{"compound": "Hf7Te", "space_group": "Fm-3m, No. 225", "method": "PBEsol", "Poisson's ratio (Hill average)": 0.308, "longitudinal speed of sound in a polycrystal [km/s]": 3.666, "transverse speed of sound in a polycrystal [km/s]": 1.930, "elastic Debye temperature [K]": 232.7}
{"compound": "NbCu6Al5", "space_group": "Cmmm", "method": "r2SCAN+rVV10+SOC", "formation energy [eV per atom]": -0.16}